LiSc2O3 (Immm), (103) face; r2SCAN+rVV10; work function 2.48 eV
Y2ZrCo2 (Immm), (011) face; DFT (r2SCAN); work function 3.28 eV
YCuSb2 (P4/nmm), (111) surface; DFT (r2SCAN); work function 4.27 eV
KPb4Se5 (C2/m), (101) surface; r2SCAN+rVV10; work function 4.76 eV
Mn2Al2As (C2/m), (201) face; DFT (r2SCAN); work function 4.10 eV
YPd (Pm-3m), (110) surface; DFT (r2SCAN); work function 3.21 eV
Cu5Au4Al (P-1), (10-2) face; DFT (r2SCAN); work function 4.94 eV
Y3N2 (C2/m), (131) face; r2SCAN+rVV10; work function 2.55 eV
MnIr2 (Cmmm), (311) surface; DFT (r2SCAN); work function 5.11 eV
Lu2In (P63/mmc), (11-24) surface; r2SCAN+rVV10; work function 3.73 eV
MnFe4SiB2 (I4/mcm), (310) surface; DFT (r2SCAN); work function 4.52 eV
ScSe3 (P2_1/m), (100) face; r2SCAN+rVV10; work function 5.63 eV